Calculated properties

| compound | symmetry | method | result |
|---|---|---|---|
| C13H18O2 | P-1, #2 | r2SCAN+rVV10 | elastic tensor component C24 -1.7 GPa; elastic tensor component C25 0.0 GPa; elastic tensor component C26 0.5 GPa; elastic tensor component C34 -3.3 GPa; elastic tensor component C35 0.6 GPa; elastic tensor component C36 -1.2 GPa |
| Co3SrO6 | C2/m, #12 | r2SCAN+U | elastic tensor component C46 15.6 GPa |
| Ca3Ag2Zn9 | Immm | DFT (r2SCAN) | elastic tensor component C44 27.5 GPa; elastic tensor component C55 31.3 GPa; elastic tensor component C66 41.8 GPa |
| AgPdLa6 | I4/mmm, #139 | DFT (r2SCAN) | elastic tensor component C11 49.9 GPa; elastic tensor component C12 30.4 GPa; elastic tensor component C13 26.6 GPa; elastic tensor component C33 49.1 GPa; elastic tensor component C44 19.4 GPa; elastic tensor component C66 21.9 GPa |
| Mo8P5 | Pm, #6 | DFT (r2SCAN) | elastic tensor component C11 364 GPa; elastic tensor component C12 174 GPa; elastic tensor component C13 192 GPa; elastic tensor component C22 373 GPa; elastic tensor component C23 173 GPa; elastic tensor component C33 378 GPa |
| NiCuSrF6 | C2, #5 | r2SCAN+U | elastic tensor component C44 38.2 GPa; elastic tensor component C55 37.9 GPa; elastic tensor component C66 16.2 GPa; elastic tensor component C15 11.4 GPa; elastic tensor component C25 -15.2 GPa; elastic tensor component C35 1.8 GPa |
| Pt5Pd2Hf | Fmmm, #69 | DFT (r2SCAN) | elastic tensor component C11 369 GPa; elastic tensor component C12 195 GPa; elastic tensor component C13 151 GPa; elastic tensor component C22 314 GPa; elastic tensor component C23 203 GPa; elastic tensor component C33 336 GPa |
| C6H9AsO6 | R3c | r2SCAN+rVV10 | elastic tensor component C11 18.7 GPa; elastic tensor component C12 11.0 GPa; elastic tensor component C13 8.5 GPa; elastic tensor component C33 16.0 GPa; elastic tensor component C44 4.8 GPa; elastic tensor component C14 -0.2 GPa |
| C12H26Br2N2O2 | P-1 | r2SCAN+rVV10 | elastic tensor component C45 -1.7 GPa; elastic tensor component C46 1.9 GPa; elastic tensor component C56 1.3 GPa |
| SbOF3 | P-1 | r2SCAN+rVV10 | elastic tensor component C44 7.7 GPa; elastic tensor component C55 19.4 GPa; elastic tensor component C66 10.1 GPa; elastic tensor component C14 0.2 GPa; elastic tensor component C15 -5.8 GPa; elastic tensor component C16 -2.7 GPa |
| Li3B7O12 | P-1, #2 | DFT (r2SCAN) | elastic tensor component C11 204 GPa; elastic tensor component C12 53.2 GPa; elastic tensor component C13 26.0 GPa; elastic tensor component C22 109 GPa; elastic tensor component C23 39.3 GPa; elastic tensor component C33 104 GPa |
| potassium tetrafluoroargentate (KAgF4) | I4/mcm, #140 | DFT (r2SCAN) | elastic tensor component C11 37.2 GPa; elastic tensor component C12 18.0 GPa; elastic tensor component C13 24.7 GPa; elastic tensor component C33 57.2 GPa; elastic tensor component C44 7.6 GPa; elastic tensor component C66 15.1 GPa |